{"compound": "surface reaction N₂O_ads → NO_ads + N_ads on Rh(111) with 9.9 × 10¹⁴ cm⁻² of preadsorbed CO", "system": "slab area 1.01 × 10⁻¹⁴ cm² per cell", "method": "RPBE//rev-vdW-DF2", "remark": "the barrier may be too high, as the path starts above the reactants' lowest state; the barrier may be too low, as DFT didn't follow the whole path; an earlier saddle may be higher", "reverse activation barrier from the separately adsorbed products [eV]": 1.15, "energy of the transition state relative to the gas-phase reactant [eV]": 1.26, "energy of the transition state less that on the clean surface, both relative to the gas [eV]": 0.67}
{"compound": "Si₂Cl₆* dissociation to 2 SiCl₃* on the Si termination of NbSi₂(101̄2), precovered with 3.9 Si per nm²", "system": "slab area 1.53 × 10⁻¹⁴ cm² per cell", "method": "RPBE//rev-vdW-DF2", "remark": "the surface itself rearranges; the search may have missed a lower arrangement of the layer; DFT didn't follow the whole path", "reverse activation barrier from the separately adsorbed products [eV]": 2.51}
{"compound": "surface reaction HCOOH_ads → HCOO_ads + H_ads on Ru(101̄5) with 8.9 × 10¹⁴ cm⁻² of preadsorbed CO", "system": "slab area 1.35 × 10⁻¹⁴ cm² per cell", "method": "r2SCAN+rVV10//rev-vdW-DF2", "remark": "the same calculation in rev-vdW-DF2 missed its lab check on clean surfaces' barriers; the search may have missed a lower arrangement of the layer", "reverse activation barrier from the separately adsorbed products [eV]": 1.08, "energy of the transition state less that on the clean surface, both relative to the gas [eV]": 0.33}
{"compound": "SiH₃Cl* → SiH₃* + Cl* over Si-terminated CoSi₂(111) in the presence of 0.7 iPr-DAD per nm²", "system": "1.49 nm² cell, iPr-dad: 1,4-diisopropyl-1,4-diazabutadiene", "method": "RPBE//rev-vdW-DF2", "reverse activation barrier from the separately adsorbed products [eV]": 1.69, "energy of the transition state relative to the gas-phase reactant [eV]": 1.21}
{"compound": "dissociation of adsorbed H₂O into adsorbed OH and adsorbed H on the Si-terminated (011) surface of PtSi (b < a < c setting) precovered with 15.8 Si per nm²", "system": "slab area 1.58 × 10⁻¹⁴ cm² per cell", "method": "RPBE//rev-vdW-DF2", "remark": "the surface itself rearranges; the layer rearranges into a lower form than its reference; an adsorbed state may be short-lived; the search may have missed a lower arrangement of the layer", "reverse activation barrier from the separately adsorbed products [eV]": 1.70}
{"compound": "the reaction TaF5* → TaF4* + F* on Al-terminated Al3Ta(110) precovered with 2.9 I per nm²", "system": "1.4 nm² cell", "method": "RPBE//rev-vdW-DF2", "reverse activation barrier from the separately adsorbed products [eV]": 0.30, "energy of the transition state relative to the gas-phase reactant [eV]": -0.61, "energy of the transition state less that on the clean surface, both relative to the gas [eV]": 0.19}
{"compound": "transfer of one oxygen atom from HCOOH* to the surface, leaving CHOH*, on Ir(111) initially covered with 1.9 Cp rings/nm²", "system": "slab area 1.61 × 10⁻¹⁴ cm² per cell", "method": "RPBE//rev-vdW-DF2", "remark": "the layer has a lower arrangement that the search missed", "reverse activation barrier from the separately adsorbed products [eV]": 0.58}
{"compound": "the reaction Si2H6* → SiH3SiH2* + H* on Ru/Si-terminated CsCl-type RuSi(110) precovered with 6.2 CO per nm²", "system": "0.97 nm² cell", "method": "RPBE//rev-vdW-DF2", "remark": "the saddle has no imaginary mode on a rigid slab; the top lies below the separated reactants or products", "reverse activation barrier from the separately adsorbed products [eV]": 0.70}
{"compound": "reaction Al(CH3)3* → Al(CH3)2* + CH3* on Al-terminated RuAl(100) precovered with 2.5 acac per nm²", "system": "1.61 nm² cell, acac: acetylacetonate", "method": "r2SCAN+rVV10//rev-vdW-DF2", "remark": "the same calculation in rev-vdW-DF2 missed its lab check on clean surfaces' barriers", "reverse activation barrier from the separately adsorbed products [eV]": 1.28}
{"compound": "the reaction CH2CHCH2* → CH2CHCH* + H* on Si-terminated MnP-type RhSi(011) (axes b < a < c) precovered with 10.1 Si per nm²", "system": "1.58 nm² cell", "method": "optB88-vdW//rev-vdW-DF2", "remark": "the same calculation in rev-vdW-DF2 missed its lab check on clean surfaces' barriers; the surface itself rearranges; the search may have missed a lower arrangement of the layer", "reverse activation barrier from the separately adsorbed products [eV]": 2.19, "energy of the transition state less that on the clean surface, both relative to the gas [eV]": 0.62}
{"compound": "the reaction CH3OH* → CH2OH* + H* on Mo(321) precovered with 2.4 (Cp) per nm²", "system": "1.67 nm² cell", "method": "RPBE//rev-vdW-DF2", "remark": "the layer has a lower arrangement that the search missed", "reverse activation barrier from the separately adsorbed products [eV]": 1.20}
{"compound": "the reaction AlH(CH3)2* → AlH(CH3)* + CH3* on Al-terminated Al3Ti(110) precovered with 15.0 F per nm²", "system": "1.4 nm² cell", "method": "optB88-vdW//rev-vdW-DF2", "remark": "the same calculation in rev-vdW-DF2 missed its lab check on clean surfaces' barriers; the surface itself rearranges; the layer rearranges into a lower form than its reference; the layer has a lower arrangement that the search missed; the barrier may be too high, as the path starts above the reactants' lowest state; the saddle has no imaginary mode on a rigid slab; the layer rearranges into a higher form than its reference, and a lower one may exist; may include a further rebuilding of the surface; the saddle is mainly another motion than the bond's breaking", "reverse activation barrier from the separately adsorbed products [eV]": 2.98}
{"compound": "reaction H₂* → 2 H* on Si-terminated tetragonal WSi₂(112) precovered with 9.6 Cl per nm²", "system": "slab area 1.24 × 10⁻¹⁴ cm² per cell", "method": "optB88-vdW//rev-vdW-DF2", "remark": "the same calculation in rev-vdW-DF2 missed its lab check on clean surfaces' barriers; the surface itself rearranges; the layer rearranges into a lower form than its reference; the barrier may be far too high, as the path may not begin at the reactant's lowest pose; the saddle has no imaginary mode on a rigid slab; counts from the reactant's rearranged layer; the search may have missed a lower arrangement of the layer; may include a further rebuilding of the surface; DFT didn't follow the whole path", "reverse activation barrier from the separately adsorbed products [eV]": 0.81}
{"compound": "the reaction Ni(CO)* → Ni* + CO* on Ni-terminated δ-Ni2Si(100) (axes b < a < c) precovered with 15.3 Si per nm²", "system": "1.05 nm² cell", "method": "RPBE//rev-vdW-DF2", "remark": "the surface itself rearranges; the barrier may be far too high, as the path may not begin at the reactant's lowest pose; the top lies below the separated reactants or products", "reverse activation barrier from the separately adsorbed products [eV]": -0.05}
{"compound": "SiH₃Cl* dissociation into SiH₃* and Cl* on Si-terminated Mo₃Si(110) with 5.9 preadsorbed I atoms per nm²", "system": "slab area 1.35 × 10⁻¹⁴ cm² per cell", "method": "r2SCAN+rVV10//rev-vdW-DF2", "remark": "the same calculation in rev-vdW-DF2 missed its lab check on clean surfaces' barriers; an adsorbed state may be short-lived", "reverse activation barrier from the separately adsorbed products [eV]": 0.36}
{"compound": "the reaction Si3H8* → SiH3SiH2SiH2* + H* on Si-terminated tetragonal MoSi2(112) precovered with 1.8 C6H6 per nm²", "system": "1.65 nm² cell", "method": "RPBE//rev-vdW-DF2", "remark": "an adsorbed state may be short-lived", "reverse activation barrier from the separately adsorbed products [eV]": 1.35}